First-principles data

- otherwise H-saturated Si(110) surface, band of the scissor of SiH2 bonded to Cl and Si (one mode per cell) at the reacting site before the step SiH2Cl* → SiH* + HCl(g) (at two bonded surface atoms (Si-SiH2Cl and Si-H)), 1.3 nm² cell: DFT (PBEsol) (remark: not checked against measurements) IR band intensity per simulation cell (electric field along the surface normal) 2.1 km/mol
- GaN(0001), with three F for every four top Ga atoms, etch step *GaF2 + HCl(g) → *GaF2-Cl + H (on 1 N) (HCl splitting its H-Cl bond), 1.05 nm² cell: RPBE//r2SCAN+rVV10 (remark: not checked against measurements; other bonds change too; the polar slab has an unscreened field) ΔE<sub>rxn</sub> (separated reactants → product) -0.27 eV
- the reaction Ru(C2H5)Cp(CO)2* → RuCp(CO)2* + C2H5* on Ru(0001) precovered with 10.1 O per nm², 1.59 nm² cell: harmonic transition-state theory on r2SCAN+rVV10//rev-vdW-DF2 (remark: the same calculation in rev-vdW-DF2 missed its lab check on clean surfaces' barriers; may be too fast, as any rise to the separated fragments isn't counted) lg(k<sub>fwd</sub>/s⁻¹) at 200 °C 2.8, lg(k<sub>fwd</sub>/s⁻¹) at 300 °C 4.8, lg(k<sub>fwd</sub>/s⁻¹) at 400 °C 6.2
- MoSi<sub>2</sub> (100) [I4/mmm], C11b structure, 16.0 Å slab, with a stepped cut in a cell of 3.20 × 15.63 Å, for the Mo atom 1.52 Å below the outermost atom: r2SCAN meta-GGA QTAIM atomic charge 0.18 e, shortest molybdenum-silicon distance 2.549 angstrom
- reaction C<sub>2</sub>F<sub>5</sub>CN(g) → CF<sub>3</sub>CFCN(g) + F(g), parent molecule: pentafluoropropionitrile: ωB97M-V//ωB97X-D3(BJ) (remark: not checked against measurements) D_0 4.54 eV
- tetragonal (P42/nmc) Hf0.5Zr0.5O2 with Mg on 3.12% of the cation sites and compensating vacancies on 1.56% of the O sites, clamped to the polar phase's (111) plane at 0% biaxial strain, in its own lowest orientation, one quasi-random Zr16Hf15MgO63 cell: r2SCAN meta-GGA (remark: the same calculation in r2SCAN+rVV10 missed its lab check) mean static relative permittivity at constant strain 66.4, strain-clamped static relative permittivity normal to the film, c axis at about 55° to the normal 77.2, minimum principal static dielectric constant (clamped, constant strain) 19.1, intermediate principal value of the clamped static dielectric tensor 75.3, ε<sub>max</sub>^S (static, largest principal value) 104.8
- superlattice of alternating rutile TiO<sub>2</sub> and ZrO<sub>2</sub> layers in the (101) orientation, 2 and 1 cation planes in turn, stress-free, space group P21/c, the ideal rutile cell's axes: PBEsol on r2SCAN+rVV10 geometries (remark: not checked against measurements; the rutile cell can't hold a distortion that may lower it) ⟨Z*<sub>aa</sub>⟩ of O -2.89 e, mean oxygen dynamical effective charge along the b axis -3.02 e, mean oxygen Born dynamical charge along c -3.51 e
- low-density amorphous InGaZnO<sub>4</sub> (4.75 g/cm³), Zn atom (bonded to 4 O at 1.87 to 2.14 Å), defect-free, quenched sample 4: r2SCAN meta-GGA (remark: such values missed their lab check; a learned potential made the glass) ⁶⁷Zn C_Q 35.1 MHz, asymmetry η<sub>Q</sub> of the quadrupole coupling tensor 0.78
- NbC (211) [Fm-3m], 15.6 Å slab, relaxed in the 1×1 cell, a cut that shares one atomic plane's atoms between the two sides, with C outermost on one side and Nb on the other, on the side cut with Nb outermost, for the outermost Nb atom: r2SCAN meta-GGA (remark: may depend on the slab's thickness; r2SCAN probably overstates the clean faces' magnetism) outward displacement from the ideal bulk position -0.20 angstrom, in-plane displacement from the bulk position 0.04 angstrom, QTAIM atomic charge 1.15 e, shortest niobium-carbon distance 2.095 angstrom
- gaseous Mo(cod)(CO)2, name: dicarbonyl(1,5-cyclooctadiene)molybdenum: binary-encounter-Bethe (BEB) theory on Hartree-Fock orbitals with an ωB97M-V threshold (remark: not checked against measurements; Hartree-Fock's electronic state may differ from DFT's) total electron impact ionisation cross-section at 8 eV 0.433 Å², total electron impact ionisation cross-section at 10 eV 1.62 Å², total electron impact ionisation cross-section at 12 eV 3.16 Å², total electron impact ionisation cross-section at 15 eV 5.82 Å², total electron impact ionisation cross-section at 20 eV 11.6 Å², total electron impact ionisation cross-section at 30 eV 20.7 Å²
- Ir [Fm-3m], (111) cleavage through a layer of interstitial H, 3.91 H per nm² or 1 per 4 primitive cells of the plane, neutral cell, cut between atomic planes 2.22 Å apart: r2SCAN+rVV10 on r2SCAN geometries segregation energy per H atom from the bulk to the relaxed fracture surface (negative for an embrittler) -1.65 eV, relaxed (W<sub>sep</sub> − W<sub>sep</sub>,pure)/W<sub>sep</sub>,pure -17.6 %
- Ge(111), with one H on each top Ge atom, etch step (*Ge)3GeF + HF(g) + H2O(g) → (*Ge)2GeF2 + *GeH + H2O(g) (HF breaking the Ge-Ge back bond, with H2O as the proton's relay), 1.25 nm² cell: HSE06-D3(BJ)//r2SCAN+rVV10 (remark: r2SCAN+rVV10 missed its lab check on barriers) barrier height ΔE‡ above the adsorbed pre-reaction complex 2.55 eV, energy of the transition state with respect to the infinitely separated reactants 1.65 eV, activation energy of the reverse reaction starting from the adsorbed products 1.48 eV
- bare Mo(110), reaction Mo(MeCp)(CO)2(NO) → Mo(MeCp)(CO)2(NO)* (between the inhibitors; Mo(MeCp)(CO)2(NO) = dicarbonyl(methylcyclopentadienyl)(nitrosyl)molybdenum) at a full inhibitor layer of butanethiol (bound by BuSH → C4H9S* + ½ H2; 5.9 per nm²), less one molecule per cell,, 1.54 nm² cell, gas at 10 Pa: transition-state theory on rev-vdW-DF2//r2SCAN+rVV10 (remark: not checked against measurements; from a constrained structure, not a true saddle; other bonds change too; the inhibitors move aside, over an unknown barrier; the top may be a constrained point on the way into the layer; with estimated vibrations) log10 of the site-normalized net reaction rate in s⁻¹ at 150 °C, with competing channels neglected -12.6, log10 of the site-normalized net reaction rate in s⁻¹ at 250 °C, with competing channels neglected -10.6, log10 of the site-normalized net reaction rate in s⁻¹ at 350 °C, with competing channels neglected -9.2
- hydrogen-covered (0001) surface of 4H-SiC, neutral N atom on Si's site, 0.98 nm² cell: r2SCAN+rVV10 (remark: its k-points omit Γ, so the gap may be too wide) theoretical gap of the thin slab with its surface states (with N in the top atomic layer, without that site's H) 2.25 eV
- initially bare monoclinic HfO2(-111), after replacing 5.3 O per nm² by 2 Cl each, 1.31 nm² cell: r2SCAN+rVV10 (remark: a rebuilt layer, which a real surface needn't reach) number of back bonds broken in the simulation cell 1
- bare wurtzite ZnO(10-10), reaction Zn* + 2 H(Me2amd)(g) → Zn vacancy holding 2 H + Zn(Me2amd)2(g) (Me2amd = N,N'-dimethylacetamidinate) at a top Zn atom (originally bonded to 3 O), 1.34 nm² cell: RPBE//r2SCAN+rVV10 (remark: r2SCAN+rVV10 missed its lab check on which materials etch) overall reaction energy per atom removed -0.06 eV
- Al(Me-amd)(CH<sub>3</sub>)<sub>2</sub>* → Al(CH<sub>3</sub>)<sub>2</sub>* + Me-amd* on Al/Sc-terminated Al<sub>3</sub>Sc(111), Me-amd: N,N'-dimethylacetamidinate: harmonic transition-state theory on optB88-vdW//rev-vdW-DF2 (remark: the same calculation in rev-vdW-DF2 missed its lab check on barriers) lg(k<sub>fwd</sub>/s⁻¹) at 200 °C 7.8, lg(k<sub>fwd</sub>/s⁻¹) at 300 °C 8.6, lg(k<sub>fwd</sub>/s⁻¹) at 400 °C 9.2, log10 of the reverse rate coefficient in s⁻¹ per surface site at 300 °C, for unit coverages of the reacting species 5.7, reactive sticking coefficient at 300 °C (log10) -0.7
- reaction SiH<sub>4</sub>* + Cl* → SiH<sub>3</sub>* + HCl* on Si-terminated TaSi<sub>2</sub>(10-12): harmonic transition-state theory on r2SCAN+rVV10//rev-vdW-DF2 (remark: the same calculation in rev-vdW-DF2 missed its lab check on barriers; only an estimate, as no saddle converged) common logarithm of the rate constant of the forward reaction in s⁻¹ per site, at 200 °C and unit coverages -4.7, common logarithm of the rate constant of the forward reaction in s⁻¹ per site, at 300 °C and unit coverages -1.4, common logarithm of the rate constant of the forward reaction in s⁻¹ per site, at 400 °C and unit coverages 0.9, log10 of the reverse rate coefficient in s⁻¹ per surface site at 300 °C, for unit coverages of the reacting species 6.7
- an isolated pair of neutral Xe and Bi atoms, lowest electronic state found, relative to the separate atoms: scalar-relativistic ωB97M-V (remark: not checked against measurements) interaction potential at an internuclear distance of 0.4 Å 9435.3 eV, interaction potential at an internuclear distance of 0.45 Å 6655.1 eV, interaction potential at an internuclear distance of 0.5 Å 4856.4 eV, interaction potential at an internuclear distance of 0.6 Å 2727.8 eV, interaction potential at an internuclear distance of 0.7 Å 1601.6 eV, interaction potential at an internuclear distance of 0.8 Å 991.9 eV
- SiBr3CH3 adsorbed on Si-terminated C54-TiSi2(111): rev-vdW-DF2 (remark: this method missed its lab check on binding energies) adsorption Gibbs free energy ΔG<sub>ads</sub>(T, p) at T = 200 °C and p = 10 Pa, harmonic approximation 0.83 eV, adsorption Gibbs free energy ΔG<sub>ads</sub>(T, p) at T = 300 °C and p = 10 Pa, harmonic approximation 1.09 eV, adsorption Gibbs free energy ΔG<sub>ads</sub>(T, p) at T = 400 °C and p = 10 Pa, harmonic approximation 1.34 eV
- zinc-blende InAs [F-43m], N on As's site, neutral, 1e20 defects/cm³: r2SCAN + T-matrix and Boltzmann transport (remark: this method missed its lab check; the host's gap nearly or wholly closes in this functional) κ<sub>lat</sub> at 300 K with boundary scattering (L = 20 nm) 2.85 W/m-K, κ<sub>lat</sub> at 300 K with boundary scattering (L = 100 nm) 5.98 W/m-K, κ<sub>lat</sub> at 300 K with boundary scattering (L = 1000 nm) 12.0 W/m-K
- molybdenum interstitial in amorphous Ni<sub>55</sub>W<sub>45</sub>, relaxed from the largest voids, mean over sites: r2SCAN meta-GGA (remark: not checked against measurements; a learned potential made the glass; other atoms move most in some hops) saddle-point solution energy of the lowest-barrier hop vs. bulk Mo 2.92 eV
- α-cristobalite SiO<sub>2</sub>(101) with 4.9 Q³ silanols/nm², C atom (in C12H29HfN3; bonded to H, N and C) of the adsorbed product of the step O-Hf(NEt2)3* + H → O-Hf(NEt2)2(NEtCHMe)* + H2 (earlier: Hf(NEt2)4 binds at O-H and loses NEt2 as HNEt2), coverage 0.61 per nm²: r2SCAN+rVV10 (remark: the product may have lower forms) d(C–H) 1.09 angstrom, d(C–N) 1.38 angstrom, r(C-C) 1.49 angstrom, height relative to the topmost heavy atom of the surface before adsorption 2.7 angstrom
- gaseous InH3(PH3), name: trihydrido(phosphine)indium: CCSD(T)//ωB97X-D3(BJ) (remark: not checked against measurements) ionisation energy (vertical) 9.81 eV, IP_ad (cation is a complex of weakly interacting fragments) 7.39 eV, adiabatic electron affinity (anion is a weakly bound complex of fragments) 0.30 eV, vertical photodetachment energy of the anion (loosely associated fragments) 1.30 eV